First-principles data

Formula; Space group; Functional; Result
rhombohedral NaCeIn₂I₆; R3; r2SCAN+U; "average QTAIM charge of Na 0.88 e; average QTAIM charge of Ce 1.86 e; average QTAIM charge of In 0.67 e; average QTAIM charge of I -0.68 e"
orthorhombic LaCuAu₃; Cmcm; DFT-r2SCAN; "average QTAIM charge of La 1.75 e; average QTAIM charge of Cu 0.14 e; average QTAIM charge of Au -0.63 e"
hexagonal Sc₃ZnC₂; P6₃/mmc; DFT-r2SCAN; "average QTAIM charge of Sc 1.67 e; average QTAIM charge of Zn -0.72 e; average QTAIM charge of C -2.14 e"
cubic Hf₆Zn₆O; Fd-3m; DFT-r2SCAN; "average QTAIM charge of Hf 0.94 e; average QTAIM charge of Zn -0.69 e; average QTAIM charge of O -1.49 e"
monoclinic Na₂Mn₂Se₃; C2/c; DFT-r2SCAN; "average QTAIM charge of Na 0.86 e; average QTAIM charge of Mn 1.07 e; average QTAIM charge of Se -1.28 e"
monoclinic Tl₂PbIn₂Br₆; C2/m; r2SCAN+rVV10; "average QTAIM charge of Tl 0.67 e; average QTAIM charge of Pb 1.18 e; average QTAIM charge of In 0.73 e; average QTAIM charge of Br -0.66 e"
La3Pd4Zn7; C2/m; DFT-r2SCAN; "average QTAIM charge of La 1.49 e; average QTAIM charge of Pd -1.00 e; average QTAIM charge of Zn -0.06 e"
BaLa2Se4; Cmcm; r2SCAN+rVV10; "average QTAIM charge of Ba 1.47 e; average QTAIM charge of La 1.85 e; average QTAIM charge of Se -1.29 e"
orthorhombic TlGa₄I₅; Immm; r2SCAN+rVV10; "average QTAIM charge of Tl 0.56 e; average QTAIM charge of Ga 0.55 e; average QTAIM charge of I -0.56 e"
monoclinic barium cerium(IV) phosphate; C2/c; DFT-r2SCAN; "average QTAIM charge of Ba 1.73 e; average QTAIM charge of Ce 2.52 e; average QTAIM charge of P 3.87 e; average QTAIM charge of O -1.50 e"
CaAgAu3; Cmcm; DFT-r2SCAN; "average QTAIM charge of Ca 1.48 e; average QTAIM charge of Ag 0.01 e; average QTAIM charge of Au -0.50 e"
tetragonal WMoB₂; I-4m2; DFT-r2SCAN; "average QTAIM charge of W 0.82 e; average QTAIM charge of Mo 0.75 e; average QTAIM charge of B -0.78 e"